{"formula": "rutile tin(IV) oxide", "case": "calcium-on-tin substitution, charge -2, atom: O with 2 Sn at 1.97 to 1.99 Å and 1 Ca at 2.25 Å, 2.2 Å from the defect", "xc": "HSE06 ΔSCF on r2SCAN geometries", "remark": "such values missed their lab check", "binding-energy shift of the O 1s photoemission peak from its position in the defect-free material [eV]": -1.64}
{"formula": "zinc-blende SiGe", "sg": "F-43m", "case": "Pd on Si's site, an ordered alloy, net spin 1 μB at charge -1 and 0 μB at charge -2", "xc": "DFT (r2SCAN)", "remark": "the spin is unsure; one charge would lose its carrier to a band; the carrier changes its orbital on the way; from an extrapolated curve; such barriers missed their lab check, and real ones can be far lower", "Eb,n (classical, CC diagram, q = -1 before capture) [eV]": 0.10, "classical barrier to hole trapping by the defect in charge state -2, from configuration-coordinate curves [eV]": 1.51}
{"formula": "amorphous hydrogenated silicon carbide (a-SiC:H) containing 42 at.% hydrogen (Si40C44H60 model)", "case": "reaction Si-Si + NH3 → Si-NH2 + H-Si of one molecule with one Si-Si bond, at one 2.47 Å bond picked for a low transition state, with the attacked Si bonded to 3 C and 1 Si, and the leaving Si to 3 C and 1 Si at angles of 101°, 110° and 119° to the bond, with the molecule beside it, before it reacts", "xc": "r2SCAN+rVV10", "remark": "the glass is a bond-switching model", "d(Si_attacked–Si_leaving) [Å]": 2.51, "interatomic distance from the attacked Si center to the N of the reacting molecule [Å]": 2.05, "distance of the transferred hydrogen atom from the molecule's nitrogen atom [Å]": 1.02, "distance between the leaving Si and the transferred H [Å]": 2.82}
{"formula": "amorphous In-Ga-O with In:Ga = 1:1", "case": "In atom (neighbours O at 2.11, 2.17, 2.20, 2.22, 2.22 and 2.22 Å; nearest metal Ga at 3.02 Å; 5.08 Å from the defect) at an O vacancy (charge +1; the missing O was bonded to 1 In and 2 Ga; nearest metals Ga at 1.8 Å, Ga at 1.9 Å, In at 2.3 Å, In at 3.5 Å and Ga at 3.6 Å)", "xc": "HSE06 on r2SCAN geometries", "remark": "a learned potential made the glass; this form is never the stable one in HSE06", "local s spin magnetization inside the PAW sphere [electrons]": 0.002, "p-orbital spin population in the atom's PAW sphere [electrons]": 0.001, "d contribution to the atomic spin moment inside the PAW sphere [electrons]": 0.001}
{"formula": "adsorbate-free W(110) surface", "case": "ordered monolayer of the phosphonic acid C6H7O3P (R-PO(OH)2 → RPO3* + H2, R = phenyl), molecular coverage 3.54 nm⁻², 1 per periodic cell", "xc": "optB88-vdW on rev-vdW-DF2 geometries", "remark": "not checked against measurements", "SAM formation energy per molecule vs the unfunctionalized surface and gas-phase precursor (negative if exothermic) [eV]": -3.85}
{"formula": "amorphous In-Zn-O with In:Zn = 1:1", "case": "In atom (bonded to 6 O at 2.11 to 2.38 Å), quenched structure 3, no defects", "xc": "r2SCAN with semicore states", "remark": "such values missed their lab check, which had only other elements; a learned potential made the glass", "indium-115 quadrupolar coupling C_Q [MHz]": -165}
{"formula": "gas-phase reaction Si(vinyl)4 → Si(vinyl)3 + vinyl", "xc": "ωB97M-V//PBE0-D3(BJ)", "remark": "not checked against measurements", "enthalpy of bond dissociation at 298 K [kJ/mol]": 406.6, "Gibbs free energy of reaction at 298 K and 1 bar [kJ/mol]": 353, "Gibbs free energy of reaction at 500 K and 1 bar [kJ/mol]": 315, "Gibbs free energy of reaction at 700 K and 1 bar [kJ/mol]": 277}
{"formula": "atomic Cl adsorbed on TiN(111), with a full layer of F in the places of the next N", "case": "areal density of adsorbates: 1.08 nm⁻²", "xc": "RPBE", "remark": "not checked against measurements; an idealized termination; a bond of the surface opens", "energy of adsorption, negative when adsorption is favorable [eV]": -1.84, "energy of adsorption from half an isolated Cl2 molecule [eV]": -0.54}
{"formula": "cyclo[C(CH2CH3)(SiCl)CHCHCHCH]* → cyclo[C(CH2CH3)(Si)CHCHCHCH]* + Cl* on the Si-terminated (111) surface of CoSi2", "xc": "harmonic transition-state theory on RPBE//rev-vdW-DF2", "remark": "the saddle has no imaginary mode on a rigid slab; a lower path, on which other bonds change too, may exist; the barrier may be too low, as DFT didn't follow the whole path", "log10 of the rate constant of the forward reaction in s⁻¹ at 200 °C": 2.6, "log10 of the rate constant of the forward reaction in s⁻¹ at 300 °C": 4.4, "log10 of the rate constant of the forward reaction in s⁻¹ at 400 °C": 5.6, "log10 of the backward rate constant in site⁻¹ s⁻¹ at 300 °C and unit coverages": -1.4}
{"formula": "clean (0001) face of Al2O3 in the alpha phase", "case": "Si atom (in H8NSi3; bonded to 3 H and N; one of 2 alike) of reacted trisilylamine (split into H8NSi3 (on Al and O) and H (on Al)), adsorbed at an areal density of 0.73/nm²", "xc": "PBEsol ΔSCF on r2SCAN+rVV10 geometries", "remark": "its lab check passed, but had no case like this; other products may be lower", "silicon 2p3/2 ionisation energy referred to the adsorbate-free surface's vacuum level after calibration against a single measured line [eV]": 105.63}
{"formula": "α-cristobalite SiO2(101) slab with single (Q3) silanols at a coverage of 4.9 nm⁻²", "case": "C atom (in C2H5S; bonded to 2 H, C and S) of the adsorbed product of the step OH* + EtSH → SEt* + H2O, adsorbed at an areal density of 0.61/nm²", "xc": "PBEsol ΔSCF on r2SCAN+rVV10 geometries", "remark": "not checked against measurements; the product may have lower forms", "core-level C 1s binding-energy shift (relative to C bonded to 2 H, C and S in gaseous EtSH) [eV]": -0.35}
{"formula": "the gas-phase ion-pair formation e⁻ + GeH2 → GeH⁺ + H⁻ + e⁻", "xc": "ωB97M-V//ωB97X-D3(BJ)", "remark": "not checked against measurements", "Eth (thermochemical, 0 K) [eV]": 9.82}
{"formula": "gas-phase dissociative ionization e⁻ + Si(NMe2)3 → Si(NMe2)2 + NMe2⁺ + 2 e⁻", "xc": "PBE0-D3(BJ)//ωB97X-D3(BJ)", "remark": "not checked against measurements; a ground state's spin is unsure; the ion is taken intact, though it has a lower isomer", "Eth (thermochemical, 0 K) [eV]": 10.73}
{"formula": "the gas-phase dissociative ionization e⁻ + RhH(CO)3 → Rh(CO)3⁺ + H + 2 e⁻", "xc": "B2GP-PLYP-D3(BJ)//ωB97X-D3(BJ)", "remark": "not checked against measurements", "Eth (thermochemical, 0 K) [eV]": 10.58}
{"formula": "monoclinic hafnium dioxide", "sg": "#14", "case": "pair made of a nitrogen-on-oxygen substitution and a nitrogen-on-oxygen substitution, charge +2, spin 1, on the O site with 3 Hf at a mean 2.08 Å and the O site with 3 Hf at a mean 2.08 Å, about C1 symmetry, nucleus: Hf with 6 O at 2.06 to 2.22 Å and 1 N at 2.26 Å, 2.26 Å from the atom with the most spin", "xc": "DD-PBE0 on HSE06 geometries", "remark": "the isotropic part lacks core polarization", "isotropic hyperfine coupling constant of ¹⁷⁷Hf [MHz]": 31.3, "¹⁷⁷Hf anisotropic hyperfine parameter b (A∥ = a + 2b) [MHz]": 3.67}
{"formula": "the reaction Si(CH3)(OH)* → CH3* + SiOH* on Mo(110)", "xc": "harmonic transition-state theory on rev-vdW-DF2", "remark": "this method missed its lab check on barriers", "log10 of the rate constant of the forward reaction in s⁻¹ at 200 °C": 7.1, "log10 of the rate constant of the forward reaction in s⁻¹ at 300 °C": 8.1, "log10 of the rate constant of the forward reaction in s⁻¹ at 400 °C": 8.8, "log10 of the backward rate constant in site⁻¹ s⁻¹ at 300 °C and unit coverages": 3.3}
{"formula": "amorphous In-Ga oxide (In:Ga = 3:1)", "case": "In atom (neighbours O at 2.10, 2.10, 2.12, 2.17 and 2.21 Å; nearest metal In at 3.17 Å; 2.52 Å from the defect) at an O vacancy (charge +2; the missing O was bonded to 3 In and 1 Ga; nearest metals Ga at 1.9 Å, In at 2.3 Å, In at 2.5 Å, In at 2.5 Å and In at 3.4 Å)", "xc": "HSE06 on r2SCAN geometries", "remark": "such values missed their lab check, which had only other elements; a learned potential made the glass; includes a lasting rearrangement of the glass", "indium-115 quadrupolar coupling C_Q [MHz]": 320, "electric field gradient asymmetry parameter": 0.47}
{"formula": "ZnO (P63mc) at a doping level of 2.6×10²¹ cm⁻³ (6.25% substitution of Zn by Sc)", "case": "neutral dopants on a regular lattice, r2SCAN cell of the dopant-free crystal, SOC off", "xc": "TASK on r2SCAN geometries", "remark": "not checked against measurements", "host-core-aligned shift of the valence band maximum (VBM) with doping [eV]": -0.002, "remaining spectral weight at the top of the valence band [%]": 75, "Sc-projected weight of the valence-band edge [%]": 0.1, "doping-induced conduction band edge shift (aligned at the host cores) [eV]": -0.049, "unfolded weight at the conduction band edge Ec [%]": 97, "Sc contribution to the conduction band minimum [%]": 1.9}
{"formula": "isolated neutral Kr–Pd diatomic system", "case": "lowest-lying state found, classical elastic scattering, repulsive part of the interaction, vs. relative kinetic energy", "xc": "scalar-relativistic r2SCAN", "remark": "not checked against measurements", "momentum-transfer cross section at 100 eV [Å²]": 4.62, "momentum-transfer cross section at 300 eV [Å²]": 3.00, "momentum-transfer cross section at 1000 eV [Å²]": 1.69, "momentum-transfer cross section at 3000 eV [Å²]": 0.881}
{"formula": "free-standing (101) slab of tetragonal (P42/nmc) HfO2 with 6 cation layers", "case": "Miller indices based on a 3.6 × 3.6 × 5.2 Å unit cell, unpassivated, 2 Y_Hf + 1 V_O per 45 Å² cell, Y in the surface cation layer", "xc": "r2SCAN+rVV10", "remark": "this method missed its lab check; the doped film is only metastable; the doped film is only metastable with the dopants in the middle", "Y seg. energy vs. mid-slab position (favourable when negative) [eV per Y]": -0.721}
{"formula": "bilayer of α-In2Se3-type In2S3 (fourfold side down) in AbBcA BaAcB stacking", "case": "site letters run upward through the stack, cations lowercase and anions uppercase", "xc": "rev-vdW-DF2", "remark": "not checked against measurements; rough, as the gap is nearly or fully closed; a layer's own planes slip at some shifts, so it may keep its form only by symmetry; a negative gap means that bands overlap", "calculated band gap Eg [eV]": 0.00}
{"formula": "formation of Al(CH3CH(CH2)CH3)2* and Cl* from Al(CH3CH(CH2)CH3)2Cl* on the Al-terminated (001) facet of θ-phase CuAl2", "xc": "r2SCAN+rVV10//rev-vdW-DF2", "remark": "this method puts whole depositions too far uphill", "ΔrE for separately adsorbed species [eV]": 0.43}
{"formula": "amorphous Ga-Zn-O with Ga:Zn = 1:2", "case": "Zn atom (bonded to 4 O; 2.35 Å from the defect) at interstitial H (charge -1; as a hydroxyl; nearest metals Ga at 2.3 Å, Zn at 2.4 Å, Ga at 2.7 Å, Ga at 2.8 Å and Zn at 2.9 Å)", "xc": "DFT (r2SCAN)", "remark": "such values missed their lab check; a learned potential made the glass; metals trap two of the electrons, and in HSE06 such forms are almost never as stable as charge +1", "⁶⁷Zn C_Q [MHz]": -17.0, "electric field gradient asymmetry parameter": 0.81}
{"formula": "Si-Si bond cleavage in Si(OH)3-SiH3 (a cluster model of silicon) by OH⁻ in aqueous solution", "case": "associative attack at 1 molar etchant, with 4 more water molecules included explicitly", "xc": "LC-ωPBE-D3(BJ)/SMD//B3LYP-D4", "remark": "this method missed its lab check", "ΔGRC relative to isolated reactants (T = 25 °C) [kJ/mol]": -19.6, "ΔG_TS1 relative to the sum of the isolated reactants (Si–O bond making, T = 25 °C) [kJ/mol]": 37.6, "G_rel of the intermediate (adduct, 25 °C, separated reactants as reference) [kJ/mol]": 18.4, "G(TS2) − G(separated reactants) for Si–Si cleavage with H transfer at 25 °C [kJ/mol]": 35.2, "Gibbs free energy of the product complex relative to the separated reactants at 25 °C [kJ/mol]": -109.8}
{"formula": "antipolar orthorhombic (Pbca) Hf0.5Zr0.5O2 with La on 6.25% of the cation sites and compensating vacancies on 1.56% of the O sites", "case": "clamped to the polar phase's (001) plane at -1% biaxial strain, in its own lowest orientation, one quasi-random Hf15Zr15La2O63 cell", "xc": "DFT (PBEsol)", "remark": "not checked against measurements", "ΔE vs. polar Pca21 film [meV per formula unit]": -12.0}
{"formula": "interstitial O2 in amorphous InGaZnO_x (In:Ga:Zn = 2:1:1)", "case": "averaged over void-adjacent sites", "xc": "DD-PBE0", "remark": "a learned potential made the glass; not checked against measurements, and a related check on crystals missed", "Ec − ε(0/-2) [eV]": 0.88, "Ec − ε(0/-1) [eV]": 0.95, "Ec − ε(-1/-2) [eV]": 0.81}
{"formula": "rhodium monosilicide", "sg": "#62", "case": "vacancy on the rhodium sublattice", "xc": "DFT (r2SCAN)", "remark": "this method missed its lab check on diffusion in compounds; a lower path may exist", "migration barrier along the a axis [eV]": 2.66, "activation energy for diffusion along a (formation + migration), stoichiometric crystal at 300 °C [eV]": 4.82, "migration barrier along b [eV]": 2.82, "Qb (formation plus migration), stoichiometric composition at 300 °C [eV]": 4.98, "activation energy for migration along [001] [eV]": 3.38, "defect formation energy plus migration barrier along the c axis, stoichiometric crystal at 300 °C [eV]": 5.54}
{"formula": "amorphous Ga-Zn-O with Ga:Zn = 1:1", "case": "Ga atom (bonded to 4 O; 3.80 Å from the defect) at interstitial H (charge +1; as a hydroxyl; nearest metals Ga at 2.4 Å, Ga at 2.4 Å, Ga at 2.9 Å, Ga at 3.1 Å and Ga at 3.7 Å)", "xc": "LAK on r2SCAN geometries", "remark": "such values missed their lab check; a learned potential made the glass", "C_Q (e²qQ/h) of ⁷¹Ga [MHz]": 11.9}
{"formula": "surface step SiF(ads) → F(ads) + Si(ads) on Mo3Si(110) with Si termination", "xc": "optB88-vdW//rev-vdW-DF2", "remark": "the same calculation in rev-vdW-DF2 missed its lab check", "ETS − EIS, with the adsorbed reactant as initial state [eV]": 0.52}
{"formula": "Bi-doped Si3Ge (P-4m2, 0.694% of Si sites substituted, 2.5×10²⁰ cm⁻³)", "case": "ordered alloy, periodic array of neutral dopants, site beside 2 Si and 2 Ge, at the undoped r2SCAN lattice, site symmetry mm2, no spin-orbit coupling", "xc": "LAK on r2SCAN geometries", "remark": "the same calculation in HSE06 missed its lab check; another form is close in energy, and other methods may prefer it; the sampled k-points may miss some valleys", "optical mass m_opt with the donors replaced by host atoms and jellium at the same free-electron count [m0]": 0.450, "unscreened free-carrier plasma energy of the undoped crystal with as many electrons and a uniform neutralising background [eV]": 0.877}
{"formula": "dinickel silicide", "sg": "#62", "case": "chlorine-on-nickel substitution, Ni (4c), 1NN: Si, 2.32 Å", "xc": "LAK + defect scattering theory", "remark": "not checked against measurements", "direction-averaged residual resistivity per atomic percent in the dilute limit [μΩ cm per at.%]": 34.1}
{"formula": "V_O + 2 H near the a-Al2O3/a-InGaZn4O7 interface", "case": "0.1 angstroms inside the Al2O3 (amorphous) from interface 1", "xc": "DFT (r2SCAN)", "remark": "one site in one model; the passivant doesn't stay bonded at the defect; the same calculation in HSE06 missed its lab check", "(+4/+2) charge transition level above the VBM of amorphous InGaZn4O7 [eV]": 0.76}